Computed values

1. Ca2CrO4 (I4/mmm), spins alternating (101) planes: GGA-PBEsol magnetic moment 0.0 μB/atom
2. Se (P2₁, No. 4): TASK average electron effective mass 1.24 m_0
3. C10H6Ga2F4N4 (C2/m): PET-OMAD-S+D3(BJ) (machine-learned potential) (remark: doubtful: it relaxed to a cell whose proportions differ from the given one's by over 8%) atomic volume 12 Å³ per atom
4. Hg₈SeTe₇ (Pmm2, No. 25): r²SCAN formation energy -0.2 eV per atom
5. CoVGe (Pnma, No. 62), (001)-plane biaxial strain: -2.4%: r²SCAN atomic volume 12 Å³ per atom
6. ZrSnTi₂S₈ (P3m1, No. 156): r2SCAN+rVV10 formation energy -1.4 eV per atom
7. ZnKP (P-6m2, No. 187), fixed RbZnP cell: r²SCAN compression modulus 31 GPa
8. SnCs₂F₂Br₂Cl₂ (Fmmm, No. 69): PET-MAD-S 1.6 (machine-learned potential) (remark: without LO-TO splitting) highest-frequency Γ mode without LO–TO splitting 519 cm⁻¹
9. WK₄O₅ (I4, No. 79): LDA average electron effective mass 0.67 m_0
10. SnAu₂Sb (P4/mmm, No. 123): PBEsol+D3(BJ) atomic volume 22 Å³ per atom
11. Lu3ScSb4 (Pm-3m): LDA reflectance (589 nm) 44.16 %, index of refraction at 589 nm 3.603, index of refraction at 193 nm 1.550, optical extinction coefficient at a wavelength of 193 nm 2.017
12. AgCuC₈As₆ (Cm, No. 8): r2SCAN+rVV10 (remark: doubtful: it includes the strain energy of another functional's geometry) formation energy 0.7 eV per atom
13. NiFe₇ (Pmmm, No. 47), (001)-plane biaxial strain: -0.75%: PBEsol+DMFT largest long-lived d-shell local moment in the paramagnetic state 2.183 μB, largest instantaneous d-shell magnetic moment 2.551 μB
14. Pt₂Co₂Fe₃Mn₃ (P4mm, No. 99): PET-OMat-S (machine-learned potential) C44 108.4 GPa, VRH Poisson's ratio 0.345, speed of sound (longitudinal, polycrystalline) 4.838 km/s, isotropic aggregate VS 2.355 km/s, θD^el 337.5 K
15. LaIBr (P2₁/m, No. 11): HSE06+D3(BJ) formation energy -2.0 eV per atom
16. CaSrPb₂S₄ (P2/m, No. 10): HSE density 5.324 g/cm³, mean nearest-neighbor separation 2.937 angstrom, a-axis length 7.252 angstrom, unit-cell parameter b 4.187 angstrom, lattice constant c 7.296 angstrom, conventional-cell β 109.3 °